| crystal | system | method | remark | nuclear quadrupole coupling constant C_Q of ⁶⁷Zn [MHz] |
|---|---|---|---|---|
| InGaZnO4 in a low-density amorphous state at 5.53 g/cm³ | Zn atom (bonded to 4 O at 1.89 to 2.31 Å), quenched, defect-free, sample ID 4 | HSE06 on r2SCAN geometries | such values missed their lab check; a learned potential made the glass | 37.9 |